DFT results

[r²SCAN] tetragonal RuPtAl2 (space group P4/mmm, tetragonal) (remark: without LO-TO splitting): highest-frequency Γ mode without LO–TO splitting = 337 1/cm
[LAK] trigonal ScAlWO6 (space group P312, trigonal) (remark: doubtful: it includes the strain energy of another functional's geometry): ΔE_f = -3.07 eV per atom
[PBEsol] tetragonal SrCaB4C4 (space group I422, tetragonal): directionally averaged hole effective mass (harmonic mean) = 0.512 m₀, G_VRH = 96.76 GPa, Hill-averaged Young's modulus = 235.0 GPa, frequency of the highest optical mode at Γ in the computed cell = 1284 1/cm, mixing energy relative to CaB2C2 and SrB2C2 in the I4/mcm structure = 11.93 meV/atom, VRH Poisson's ratio = 0.214
[evGW0@PBEsol] tetragonal Rb2SBr4 (space group I4/mmm, tetragonal): computed E_g^dir = 4.531 eV
[PBEsol] trigonal Mg2Zn4Se5Te (space group P3m1, trigonal) (remark: doubtful): average electronic part of the relative permittivity = 6.682, directionally averaged long-wavelength refractive index = 2.585
[r²SCAN+D3(BJ)-ATM] HfO2 (space group Pmn21), +3.38% shear strain between [100] and [010]: frequency of the lowest Γ-point optical mode (negative values denote imaginary frequencies) = 116.3 1/cm, average electronic part of the relative permittivity = 4.689, directionally averaged long-wavelength refractive index = 2.166 [measured: unstrained HfO2 (phase not stated): electronic permittivity = 4 (refractive index squared), refractive index = 1.95 (infrared)]
[r²SCAN] V2B3 (space group Cmcm), +3% uniaxial strain along [100] (remark: without LO-TO splitting): highest-frequency Γ mode without LO–TO splitting = 941 1/cm
[PBEsol] monoclinic La4Se3SCl4 (space group Pm, monoclinic), (001)-plane biaxial strain: +1.2%: energy relative to the unstrained structure = 2.544 meV/atom, mean biaxial stress (tension positive) = 1.396 GPa
[PET-OMat-S (machine-learned potential)] tetragonal ZrTi2AlIn2 (space group I4/mmm, tetragonal): compression modulus = 93 GPa
[PBEsol] orthorhombic Mo3Rh2Cu3 (space group Amm2, orthorhombic): computed band gap = 0.00 eV
[PET-OMat-S (machine-learned potential)] tetragonal VNi6Sn (space group P4/mmm, tetragonal): volume = 12.1 A^3/atom
[HISS] tetragonal Ir5Al4Ge (space group P4/mmm, tetragonal), uniaxial strain ∥ [110]: -1%: mean density of states in a window of roughly ±0.2 eV centred on E_F = 0.172 states/eV per atom, σ (uniaxial, tension positive) = -3.257 GPa